Within PBEsol, Cr2PdTe6 (P-31m) (at 2 GPa) is found to have a mean density of states in a window of roughly ±0.2 eV centred on E_F of 0.419 states/eV per atom, a spin polarisation of the electronic states near the Fermi level of 35.40 % and a maximum spin magnetic moment on a single atom of 2.617 Bohr magnetons. CrMo2Si2C5 (P3m1, No. 156) was studied in MVS, where its mean density of states in a window of roughly ±0.2 eV centred on E_F equals 0.338 states/eV per atom. PdSn3Bi3 (I4mm, No. 107) was studied in LDA, where its mean density of states in a window of roughly ±0.2 eV centred on E_F equals 0.538 states/eV per atom. CoNi2Si2 (I4/mmm, No. 139) (lattice parameters set to WNi2Si2 values) was studied in PBEsol+SOC, where its mean density of states in a window of roughly ±0.2 eV centred on E_F equals 0.752 states/eV per atom, its maximum spin magnetic moment on a single atom equals 0.837 Bohr magnetons and its max. abs. orbital moment on a single atom equals 0.053 Bohr magnetons. CrV2S6 (C2/m, No. 12) was studied in rev-vdW-DF2 (remark: doubtful), where its mean density of states in a window of roughly ±0.2 eV centred on E_F equals 0.462 states/eV per atom. Within r²SCAN+rVV10, TiIr (Pm-3m, No. 221) (under an applied pressure of 12 GPa) is found to have a mean density of states in a window of roughly ±0.2 eV centred on E_F of 1.639 states/eV per atom. Within PBEsol, Ba4RhP (C2/m, No. 12) is found to have a mean density of states in a window of roughly ±0.2 eV centred on E_F of 0.757 states/eV per atom. Within PBEsol, Pb2HgSnTeSe3 (Pm, No. 6) (under an applied pressure of 1.5 GPa) is found to have a mean density of states in a window of roughly ±0.2 eV centred on E_F of 0.177 states/eV per atom.